DFT results

- LiLa2TaO6 (space group P21/c, no. 14): HSEsol formation energy from the elements -3.31 eV per atom
- UCoAl4 (space group P-62m, no. 189): r2SCAN meta-GGA maximum on-site magnetic moment 2.04 Bohr magnetons, magnetisation μ0M 0.00 T, modulus of the electron spin polarization P(EF) 0.00 %, energy of the lowest non-ferromagnetic order relative to the ferromagnetic state -15 meV per magnetic atom
- C6O2F4 (fluoranil) (space group P21/c, no. 14), (001) surface plane: r2SCAN+rVV10 surface energy per unit area 0.15 J m⁻²
- wolframite InTaO4 (space group P2/c): HSE06 hybrid DFT minimum vertical separation between the two lowest conduction bands near the CBM (HSE06, up to 5 eV) 0.13 eV
- orthorhombic zinc tin nitride (space group Pna21, no. 33): r2SCAN+rVV10 volume 13.3 Å3/atom
- SrCrO4 (space group I41/a): r2SCAN meta-GGA crystallographic density Dx 4.07 g/cm³, formation energy with respect to competing phases 14 meV per atom, cohesion energy 5.30 eV per atom; vs measured: SrCrO4 (monoclinic, P21/c): density 3.895 g/cm³ (288 K)
- CsHg2Br5 (space group P21/m, no. 11): HSE06 hybrid DFT computed bandgap energy 2.94 eV
- Y3CoO6 (space group R-3, no. 148): r2SCAN meta-GGA bulk elastic modulus 157 GPa
- hexagonal ZrP (space group P63/mmc), (10-12) surface: r2SCAN meta-GGA surface energy per unit area 1.69 J m⁻²
- Ba(SCN)2 (space group C2/c): HSE06 hybrid DFT computed minimum vertical gap between the valence and conduction bands 5.14 eV, computed E_gap with SO coupling 5.12 eV
- InI (indium(I) iodide) (space group Cmcm, no. 63): r2SCAN+rVV10 crystallographic density Dx 5.58 g/cm³, formation energy with respect to competing phases -50 meV per atom, cohesion energy 2.57 eV per atom; vs measured: density 5.32 g/cm³ (orthorhombic, 298 K), cohesive energy 2.35 eV per atom
- CsYHgSe3 (space group Cmcm), (010) surface: r2SCAN+rVV10 (remark: about 1.9 eV more on a face of like energy) semilocal EA 1.25 eV, E_vac − E_VBM (semilocal DFT) 3.09 eV
- angelellite (Fe4O3(AsO4)2): r2SCAN+U magnetisation μ0M 0.00 T, energy of the lowest non-ferromagnetic order relative to the ferromagnetic state -143 meV per magnetic atom
- Zr2ReFe3 (space group R-3m, no. 166): r2SCAN meta-GGA maximum on-site magnetic moment 2.58 Bohr magnetons, magnetisation μ0M 0.00 T, modulus of the electron spin polarization P(EF) 0.00 %, energy of the lowest non-ferromagnetic order relative to the ferromagnetic state -22 meV per magnetic atom
- NiGe53 (space group F-43m): r2SCAN meta-GGA elastic shear modulus 48 GPa, Young's modulus of elasticity 118 GPa
- FeGa2F9 (space group P-3c1, no. 165): HSE06 hybrid DFT computed bandgap energy 5.43 eV
- Sr2PbO4 (strontium orthoplumbate) (space group Pbam, no. 55): a search for surface states (r2SCAN) (remark: may differ on a face or cut of like energy) computed extent of unoccupied surface states into the band gap 0.00 eV, computed intrusion of filled surface bands into the bulk gap 0.23 eV, computed part of the energy gap Eg taken up by surface states 0.23 eV
- SrTeO4 (strontium tellurate) (space group Pbcn, no. 60), neutral oxygen vacancy (V_O), O-rich: r2SCAN+rVV10 E_f 2.32 eV
- Cu24PdTi4Mo3Se32 (space group I-42m): r2SCAN meta-GGA formation energy from the elements -0.50 eV per atom
- Co2O(PO4) (space group I41/amd, no. 141): r2SCAN meta-GGA crystallographic density Dx 4.43 g/cm³, formation energy with respect to competing phases 27 meV per atom, cohesion energy 5.13 eV per atom, density of states at the Fermi energy 0.15 per eV per atom
- Sc5HfN5 (space group C2/m, no. 12), neutral nitrogen vacancy (V_N), N-rich: r2SCAN meta-GGA E_f 4.42 eV
- HfTa2 (space group P63/mmc, no. 194): r2SCAN meta-GGA net magnetic moment μ 0.00 μB per atom
- TiSiO4 (titanium orthosilicate) (space group F-43m, no. 216), nitrogen in an interstitial position (N_i): r2SCAN meta-GGA difference in total cell magnetic moment (with minus without one interstitial N atom) 1 Bohr magnetons
- Ba2YInTe5 (space group Cmc21): derived from HSE06, and from the study of doping limits (r2SCAN+rVV10, against HSE06's band edges) width of the Fermi-level window between the doping limits 1.80 eV
- Gd24InGa7O48 (space group Cm): HSE06 hybrid DFT computed E_gap with SO coupling 4.97 eV
- AgSbTe (space group Pnma), (100) surface: r2SCAN+rVV10 surface energy per unit area 0.33 J m⁻²
- (10-10)-oriented CsK3 surface (space group P63/mmc, no. 194): r2SCAN+rVV10 surface energy per unit area 0.11 J m⁻²
- Sr3Ga2O6 (space group P21/c, no. 14): HSE06 hybrid DFT computed minimum vertical gap between the valence and conduction bands 4.90 eV
- ZnMnSn2O6 (space group R3, no. 146): HSE06 hybrid DFT computed minimum vertical gap between the valence and conduction bands 2.19 eV, crystallographic density Dx 6.42 g/cm³, formation energy with respect to competing phases 37 meV per atom
- U2Co3Al (space group P63/mmc, no. 194): r2SCAN meta-GGA bulk elastic modulus 148 GPa
- HoGaGe (space group P63/mmc, no. 194): r2SCAN meta-GGA (remark: 4f moments left out) net magnetic moment μ 0.00 μB per atom
- Pt5Ga3 (space group Cmmm, no. 65): r2SCAN meta-GGA net magnetic moment μ 0.00 μB per atom